DFT results

We ran r2SCAN + T-matrix and Boltzmann transport on F on C's site in 4H-SiC (space group P63mc) (4H polytype, hexagonal (h) C site, charge -1, F relaxed off the site, no free-carrier scattering, 1e20 defects/cm³) (remark: this method missed its lab check on dopants that give free carriers; the defect's scattering is probably a little low) and found that its defect contribution to the mean phonon scattering rate at 2 THz is 0.66 ns⁻¹, its defect contribution to the mean phonon scattering rate at 3 THz is 4.6 ns⁻¹, its defect contribution to the mean phonon scattering rate at 4 THz is 36 ns⁻¹, its defect contribution to the mean phonon scattering rate at 6 THz is 170 ns⁻¹, its defect contribution to the mean phonon scattering rate at 8 THz is 170 ns⁻¹ and its defect contribution to the mean phonon scattering rate at 12 THz is 130 ns⁻¹.
We ran HSE06 (partly with r2SCAN force constants) + T-matrix and Boltzmann transport on the point defect Fe_i in wurtzite AlN (+2 charge state, 1 × 10²⁰ defects per cm³, excluding phonon scattering by free carriers) (remark: the same calculation in r2SCAN missed its lab check on dopants that give free carriers; the defect's scattering is probably a little low) and found that its defect contribution to the mean phonon scattering rate at 2 THz is 0.74 ns⁻¹, its defect contribution to the mean phonon scattering rate at 3 THz is 4.1 ns⁻¹, its defect contribution to the mean phonon scattering rate at 4 THz is 14 ns⁻¹, its defect contribution to the mean phonon scattering rate at 6 THz is 67 ns⁻¹, its defect contribution to the mean phonon scattering rate at 8 THz is 120 ns⁻¹ and its defect contribution to the mean phonon scattering rate at 12 THz is 150 ns⁻¹.
When interstitial Fe in zinc-blende GeSi (space group F-43m) (ordered model, neutral, 2 unpaired electrons, 1e20 defects/cm³) is calculated with PBEsol (partly with r2SCAN force constants) + T-matrix and Boltzmann transport (remark: the same calculation in r2SCAN missed its lab check; leaves out scattering by the defect's spin or reorientation; from a small supercell, whose images affect the defect strongly; the real, disordered material conducts heat much less well), the defect contribution to the mean phonon scattering rate at 0.5 THz is 0.0097 ns⁻¹, the defect contribution to the mean phonon scattering rate at 1 THz is 0.18 ns⁻¹, the defect contribution to the mean phonon scattering rate at 1.5 THz is 1.3 ns⁻¹, the defect contribution to the mean phonon scattering rate at 2 THz is 9.4 ns⁻¹, the defect contribution to the mean phonon scattering rate at 3 THz is 37 ns⁻¹ and the defect contribution to the mean phonon scattering rate at 4 THz is 43 ns⁻¹.
We ran r2SCAN + T-matrix and Boltzmann transport on V_O in wurtzite ZnO (space group P6_3mc) (uncharged defects, concentration 1×10^20 cm^-3) (remark: this method missed its lab check; the longest shear waves are probably too slow; a lower structure may have been missed; this charge state may not be the stable one) and found that its defect contribution to the mean phonon scattering rate at 0.5 THz is 0.036 ns⁻¹ and its defect contribution to the mean phonon scattering rate at 1 THz is 0.40 ns⁻¹.
When the point defect Nb_In in ZnInGaO4 (space group R3m) (ordered cell, defect charge +2, defect density 1e20 cm⁻³, scattering by free carriers not included) is calculated with PBEsol (partly with r2SCAN force constants) + T-matrix and Boltzmann transport (remark: the same calculation in r2SCAN missed its lab check on dopants that give free carriers; the defect's scattering is probably a little low; the change in the bonds probably reaches beyond the atoms calculated; the real, disordered material conducts heat much less well), the defect contribution to the mean phonon scattering rate at 0.5 THz is 0.030 ns⁻¹, the defect contribution to the mean phonon scattering rate at 1 THz is 0.41 ns⁻¹, the defect contribution to the mean phonon scattering rate at 1.5 THz is 3.1 ns⁻¹, the defect contribution to the mean phonon scattering rate at 2 THz is 53 ns⁻¹, the defect contribution to the mean phonon scattering rate at 3 THz is 63 ns⁻¹ and the defect contribution to the mean phonon scattering rate at 4 THz is 80 ns⁻¹.
When the point defect Fe_i in bixbyite In2O3 (1 × 10^20 defects per cm^3, each with charge +3 and 5 unpaired electrons, no phonon scattering by free carriers) is calculated with PBEsol (partly with r2SCAN force constants) + T-matrix and Boltzmann transport (remark: the same calculation in r2SCAN missed its lab check on dopants that give free carriers; the defect's scattering is probably a little low; leaves out scattering by the defect's spin or reorientation; rough, as an atom is too loosely held to be harmonic), the defect contribution to the mean phonon scattering rate at 0.5 THz is 3.7 ns⁻¹, the defect contribution to the mean phonon scattering rate at 1 THz is 600 ns⁻¹, the defect contribution to the mean phonon scattering rate at 1.5 THz is 70 ns⁻¹, the defect contribution to the mean phonon scattering rate at 2 THz is 99 ns⁻¹, the defect contribution to the mean phonon scattering rate at 3 THz is 150 ns⁻¹ and the defect contribution to the mean phonon scattering rate at 4 THz is 140 ns⁻¹.
We ran PBEsol (partly with r2SCAN force constants) + T-matrix and Boltzmann transport on V_P in zinc-blende InP (space group F-43m) (+3 charge state, 1 × 10²⁰ defects per cm³, excluding phonon scattering by free carriers) (remark: the same calculation in r2SCAN missed its lab check on dopants that give free carriers; the defect's scattering is probably a little low; a lower structure may have been missed; this charge state may not be the stable one) and found that its defect contribution to the mean phonon scattering rate at 0.5 THz is 0.56 ns⁻¹, its defect contribution to the mean phonon scattering rate at 1 THz is 17 ns⁻¹, its defect contribution to the mean phonon scattering rate at 1.5 THz is 120 ns⁻¹, its defect contribution to the mean phonon scattering rate at 2 THz is 100 ns⁻¹ and its defect contribution to the mean phonon scattering rate at 3 THz is 38 ns⁻¹.
We ran HSE06 (partly with r2SCAN force constants) + T-matrix and Boltzmann transport on the point defect Re_Al in alpha-Al2O3 (space group R-3c) (1 × 10^20 defects per cm^3, each with charge +1 and 3 unpaired electrons, no phonon scattering by free carriers) (remark: the same calculation in r2SCAN missed its lab check on dopants that give free carriers; the defect's scattering is probably a little low; leaves out scattering by the defect's spin or reorientation) and found that its defect contribution to the mean phonon scattering rate at 2 THz is 4.1 ns⁻¹, its defect contribution to the mean phonon scattering rate at 3 THz is 41 ns⁻¹, its defect contribution to the mean phonon scattering rate at 4 THz is 350 ns⁻¹, its defect contribution to the mean phonon scattering rate at 6 THz is 160 ns⁻¹, its defect contribution to the mean phonon scattering rate at 8 THz is 110 ns⁻¹ and its defect contribution to the mean phonon scattering rate at 12 THz is 130 ns⁻¹.
When the point defect Sn_Ga in wurtzite GaN (space group P6_3mc) (+1 charge state, 1 × 10²⁰ defects per cm³, excluding phonon scattering by free carriers) is calculated with HSE06 (partly with r2SCAN force constants) + T-matrix and Boltzmann transport (remark: the same calculation in r2SCAN missed its lab check on dopants that give free carriers; the defect's scattering is probably a little low), the defect contribution to the mean phonon scattering rate at 1 THz is 0.029 ns⁻¹, the defect contribution to the mean phonon scattering rate at 1.5 THz is 0.17 ns⁻¹, the defect contribution to the mean phonon scattering rate at 2 THz is 0.67 ns⁻¹, the defect contribution to the mean phonon scattering rate at 3 THz is 7.3 ns⁻¹, the defect contribution to the mean phonon scattering rate at 4 THz is 64 ns⁻¹ and the defect contribution to the mean phonon scattering rate at 6 THz is 25 ns⁻¹.
We ran HSE06 (partly with r2SCAN force constants) + T-matrix and Boltzmann transport on the point defect O_As in cubic GaAs (+1 charge state, 1 × 10²⁰ defects per cm³, excluding phonon scattering by free carriers) (remark: the same calculation in r2SCAN missed its lab check on dopants that give free carriers; the defect's scattering is probably a little low) and found that its defect contribution to the mean phonon scattering rate at 0.5 THz is 0.076 ns⁻¹, its defect contribution to the mean phonon scattering rate at 1 THz is 1.6 ns⁻¹, its defect contribution to the mean phonon scattering rate at 1.5 THz is 16 ns⁻¹, its defect contribution to the mean phonon scattering rate at 2 THz is 50 ns⁻¹, its defect contribution to the mean phonon scattering rate at 3 THz is 79 ns⁻¹ and its defect contribution to the mean phonon scattering rate at 4 THz is 13 ns⁻¹.
We ran PBEsol (partly with r2SCAN force constants) + T-matrix and Boltzmann transport on the point defect Sb_B in zinc-blende BP (q = +1, 1 unpaired spin, defect density 1e20 cm⁻³, without phonon-carrier scattering) (remark: the same calculation in r2SCAN missed its lab check on dopants that give free carriers; leaves out scattering by the defect's spin or reorientation; from a small supercell, whose images affect the defect strongly) and found that its defect contribution to the mean phonon scattering rate at 1.5 THz is 1.2 ns⁻¹, its defect contribution to the mean phonon scattering rate at 2 THz is 9.1 ns⁻¹, its defect contribution to the mean phonon scattering rate at 3 THz is 460 ns⁻¹, its defect contribution to the mean phonon scattering rate at 4 THz is 40 ns⁻¹, its defect contribution to the mean phonon scattering rate at 6 THz is 70 ns⁻¹ and its defect contribution to the mean phonon scattering rate at 8 THz is 110 ns⁻¹.
We ran r2SCAN + T-matrix and Boltzmann transport on the point defect Y_Si in beta-Si3N4 (space group P6_3/m) (-1 charge state, 1 × 10²⁰ defects per cm³, excluding phonon scattering by free carriers) (remark: this method missed its lab check on dopants that give free carriers; the defect's scattering is probably a little low; this method makes the pure crystal's conductivity far too high) and found that its defect contribution to the mean phonon scattering rate at 2 THz is 11 ns⁻¹, its defect contribution to the mean phonon scattering rate at 3 THz is 340 ns⁻¹, its defect contribution to the mean phonon scattering rate at 4 THz is 440 ns⁻¹, its defect contribution to the mean phonon scattering rate at 6 THz is 200 ns⁻¹, its defect contribution to the mean phonon scattering rate at 8 THz is 190 ns⁻¹ and its defect contribution to the mean phonon scattering rate at 12 THz is 160 ns⁻¹.
When the point defect Hf_Si in c-Si (1×10²⁰ cm⁻³ neutral defects, Hf displaced from the lattice site after relaxation) is calculated with HSE06 (partly with r2SCAN force constants) + T-matrix and Boltzmann transport (remark: the same calculation in r2SCAN missed its lab check; from a small supercell, whose images affect the defect strongly), the defect contribution to the mean phonon scattering rate at 1 THz is 2.5 ns⁻¹, the defect contribution to the mean phonon scattering rate at 1.5 THz is 190 ns⁻¹, the defect contribution to the mean phonon scattering rate at 2 THz is 180 ns⁻¹, the defect contribution to the mean phonon scattering rate at 3 THz is 150 ns⁻¹, the defect contribution to the mean phonon scattering rate at 4 THz is 200 ns⁻¹ and the defect contribution to the mean phonon scattering rate at 6 THz is 150 ns⁻¹.
When the point defect H_i in zinc-blende AlP (+1 charge state, 1 × 10²⁰ defects per cm³, excluding phonon scattering by free carriers) is calculated with r2SCAN + T-matrix and Boltzmann transport (remark: this method missed its lab check on dopants that give free carriers; the defect's scattering is probably a little low; rough, as an atom is too loosely held to be harmonic), the defect contribution to the mean phonon scattering rate at 1 THz is 13 ns⁻¹, the defect contribution to the mean phonon scattering rate at 1.5 THz is 590 ns⁻¹, the defect contribution to the mean phonon scattering rate at 2 THz is 160 ns⁻¹, the defect contribution to the mean phonon scattering rate at 3 THz is 47 ns⁻¹, the defect contribution to the mean phonon scattering rate at 4 THz is 73 ns⁻¹ and the defect contribution to the mean phonon scattering rate at 6 THz is 65 ns⁻¹.
We ran HSE06 (partly with r2SCAN force constants) + T-matrix and Boltzmann transport on the point defect Hf_Mg in periclase (MgO) (+2 charge state, 1 × 10²⁰ defects per cm³, excluding phonon scattering by free carriers) (remark: the same calculation in r2SCAN missed its lab check on dopants that give free carriers; the defect's scattering is probably a little low) and found that its defect contribution to the mean phonon scattering rate at 2 THz is 5.4 ns⁻¹, its defect contribution to the mean phonon scattering rate at 3 THz is 70 ns⁻¹, its defect contribution to the mean phonon scattering rate at 4 THz is 470 ns⁻¹, its defect contribution to the mean phonon scattering rate at 6 THz is 110 ns⁻¹, its defect contribution to the mean phonon scattering rate at 8 THz is 99 ns⁻¹ and its defect contribution to the mean phonon scattering rate at 12 THz is 200 ns⁻¹.
When V_O in beta-Ga2O3 (space group C2/m) (4-fold coordinated O site, defect charge +2, 1e20 defects per cm³, scattering by free carriers not included) is calculated with PBEsol (partly with r2SCAN force constants) + T-matrix and Boltzmann transport (remark: the same calculation in r2SCAN missed its lab check on dopants that give free carriers; the defect's scattering is probably a little low; a lower structure may have been missed; this charge state may not be the stable one), the defect contribution to the mean phonon scattering rate at 1.5 THz is 4.1 ns⁻¹, the defect contribution to the mean phonon scattering rate at 2 THz is 16 ns⁻¹, the defect contribution to the mean phonon scattering rate at 3 THz is 85 ns⁻¹, the defect contribution to the mean phonon scattering rate at 4 THz is 85 ns⁻¹ and the defect contribution to the mean phonon scattering rate at 6 THz is 89 ns⁻¹.
We ran r2SCAN + T-matrix and Boltzmann transport on the point defect F_C in C (space group Fd-3m) (1 × 10^20 defects per cm^3, each with charge -1 and 2 unpaired electrons, no phonon scattering by free carriers) (remark: this method missed its lab check on dopants that give free carriers; leaves out scattering by the defect's spin or reorientation) and found that its defect contribution to the mean phonon scattering rate at 4 THz is 0.73 ns⁻¹, its defect contribution to the mean phonon scattering rate at 6 THz is 17 ns⁻¹, its defect contribution to the mean phonon scattering rate at 8 THz is 67 ns⁻¹, its defect contribution to the mean phonon scattering rate at 12 THz is 150 ns⁻¹, its defect contribution to the mean phonon scattering rate at 16 THz is 130 ns⁻¹ and its defect contribution to the mean phonon scattering rate at 24 THz is 120 ns⁻¹.
When the point defect Si_i in zinc-blende GaP (+2 charge state, 1 × 10²⁰ defects per cm³, excluding phonon scattering by free carriers) is calculated with r2SCAN + T-matrix and Boltzmann transport (remark: this method missed its lab check on dopants that give free carriers; the defect's scattering is probably a little low), the defect contribution to the mean phonon scattering rate at 0.5 THz is 0.0045 ns⁻¹, the defect contribution to the mean phonon scattering rate at 1 THz is 0.088 ns⁻¹, the defect contribution to the mean phonon scattering rate at 1.5 THz is 0.75 ns⁻¹, the defect contribution to the mean phonon scattering rate at 2 THz is 5.4 ns⁻¹ and the defect contribution to the mean phonon scattering rate at 3 THz is 75 ns⁻¹.
When Sb on B's site in cubic BAs (space group F-43m) (neutral, 1e20 defects/cm³) is calculated with HSE06 (partly with r2SCAN force constants) + T-matrix and Boltzmann transport (remark: the same calculation in r2SCAN missed its lab check; rough, as its electronic state depends on the k-points; rough, as an atom is too loosely held to be harmonic; the force constants are rough), the defect contribution to the mean phonon scattering rate at 1.5 THz is 16 ns⁻¹, the defect contribution to the mean phonon scattering rate at 2 THz is 190 ns⁻¹, the defect contribution to the mean phonon scattering rate at 3 THz is 29 ns⁻¹, the defect contribution to the mean phonon scattering rate at 4 THz is 73 ns⁻¹, the defect contribution to the mean phonon scattering rate at 6 THz is 74 ns⁻¹ and the defect contribution to the mean phonon scattering rate at 8 THz is 85 ns⁻¹.
We ran PBEsol (partly with r2SCAN force constants) + T-matrix and Boltzmann transport on the point defect Sn_Al in zinc-blende AlSb (+1 charge state, 1 × 10²⁰ defects per cm³, excluding phonon scattering by free carriers) (remark: the same calculation in r2SCAN missed its lab check on dopants that give free carriers; the defect's scattering is probably a little low) and found that its defect contribution to the mean phonon scattering rate at 0.5 THz is 0.059 ns⁻¹, its defect contribution to the mean phonon scattering rate at 1 THz is 2.2 ns⁻¹, its defect contribution to the mean phonon scattering rate at 1.5 THz is 49 ns⁻¹, its defect contribution to the mean phonon scattering rate at 2 THz is 31 ns⁻¹ and its defect contribution to the mean phonon scattering rate at 3 THz is 7.6 ns⁻¹.
We ran r2SCAN + T-matrix and Boltzmann transport on the point defect Fe_B in c-BN (neutral defect with 5 unpaired electrons, concentration 1 × 10²⁰ cm⁻³) (remark: this method missed its lab check; leaves out scattering by the defect's spin or reorientation) and found that its defect contribution to the mean phonon scattering rate at 3 THz is 0.60 ns⁻¹, its defect contribution to the mean phonon scattering rate at 4 THz is 2.7 ns⁻¹, its defect contribution to the mean phonon scattering rate at 6 THz is 71 ns⁻¹, its defect contribution to the mean phonon scattering rate at 8 THz is 450 ns⁻¹, its defect contribution to the mean phonon scattering rate at 12 THz is 84 ns⁻¹ and its defect contribution to the mean phonon scattering rate at 16 THz is 110 ns⁻¹.